DFT results

HSE06 on r2SCAN+rVV10 geometries gives P42/nmc tetragonal ZrO₂, Ca on 3.12% of cation sites, compensating O vacancies on 1.56% of O sites (epitaxially strained to the (001) plane of the polar phase at -1% biaxial strain, in its own lowest-energy orientation, single Zr₃₁CaO₆₃ SQS) (remark: not checked against measurements) an E_HOMO − E_HOMO(polar Pca2_1 film), anion-aligned of -0.07 eV and a lowest unoccupied level relative to that of the polar Pca21 film, aligned at the anions of 0.39 eV.
HSE06 on r2SCAN+rVV10 geometries predicts that Ce-substituted Pbca ZrO₂ (antipolar orthorhombic), Ce/(all cations) = 6.25% (epitaxially strained to the (111) plane of the polar phase at -3% biaxial strain, in its own lowest-energy orientation, single Zr₃₀Ce₂O₆₄ SQS) (remark: not checked against measurements) has an E_HOMO − E_HOMO(polar Pca2_1 film), anion-aligned of -0.12 eV and a lowest unoccupied level relative to that of the polar Pca21 film, aligned at the anions of 0.07 eV.
HSE06 on r2SCAN+rVV10 geometries predicts that antipolar orthorhombic (Pbca) HfO2 with Mg on 3.12% of the cation sites and compensating vacancies on 1.56% of the O sites (clamped to the polar phase's (111) plane at +3% biaxial strain, in its own lowest orientation, one quasi-random Hf31MgO63 cell) (remark: not checked against measurements) has an E_HOMO − E_HOMO(polar Pca2_1 film), anion-aligned of -0.04 eV and a lowest unoccupied level relative to that of the polar Pca21 film, aligned at the anions of 0.15 eV.
HSE06 on r2SCAN+rVV10 geometries predicts that antipolar orthorhombic (Pbca) ZrO2 with Ti on 6.25% of the cation sites (clamped to the polar phase's (111) plane at -2% biaxial strain, in its own lowest orientation, one quasi-random Zr30Ti2O64 cell) (remark: not checked against measurements) has an E_HOMO − E_HOMO(polar Pca2_1 film), anion-aligned of -0.11 eV and a lowest unoccupied level relative to that of the polar Pca21 film, aligned at the anions of -0.12 eV.
HSE06 on r2SCAN+rVV10 geometries predicts that antipolar orthorhombic (Pbca) HfO2 with Si on 6.25% of the cation sites (clamped to the polar phase's (001) plane at -3% biaxial strain, in its own lowest orientation, one quasi-random Hf30Si2O64 cell) (remark: not checked against measurements) has an E_HOMO − E_HOMO(polar Pca2_1 film), anion-aligned of 0.07 eV and a lowest unoccupied level relative to that of the polar Pca21 film, aligned at the anions of -0.30 eV.
HSE06 on r2SCAN+rVV10 geometries predicts that P42/nmc tetragonal Hf₀.₅Zr₀.₅O₂, Gd on 6.25% of cation sites, compensating O vacancies on 1.56% of O sites (epitaxially strained to the (111) plane of the polar phase at -2% biaxial strain, in its own lowest-energy orientation, single Hf₁₅Zr₁₅Gd₂O₆₃ SQS) (remark: not checked against measurements; the tetragonal cell is distorted, and is tetragonal only on average; 4f levels left out) has an E_HOMO − E_HOMO(polar Pca2_1 film), anion-aligned of -0.02 eV and a lowest unoccupied level relative to that of the polar Pca21 film, aligned at the anions of 0.86 eV.
HSE06 on r2SCAN+rVV10 geometries predicts that antipolar orthorhombic (Pbca) ZrO2 with Ge on 6.25% of the cation sites (clamped to the polar phase's (111) plane at +1% biaxial strain, in its own lowest orientation, one quasi-random Zr30Ge2O64 cell) (remark: not checked against measurements) has an E_HOMO − E_HOMO(polar Pca2_1 film), anion-aligned of 0.07 eV and a lowest unoccupied level relative to that of the polar Pca21 film, aligned at the anions of -0.55 eV.
HSE06 on r2SCAN+rVV10 geometries predicts that monoclinic (P21/c) Hf0.5Zr0.5O2 with Ca on 3.12% of the cation sites and compensating vacancies on 1.56% of the O sites (clamped to the polar phase's (111) plane at +3% biaxial strain, in its own lowest orientation, one quasi-random Zr16Hf15CaO63 cell) (remark: not checked against measurements) has an E_HOMO − E_HOMO(polar Pca2_1 film), anion-aligned of -0.13 eV and a lowest unoccupied level relative to that of the polar Pca21 film, aligned at the anions of -0.12 eV.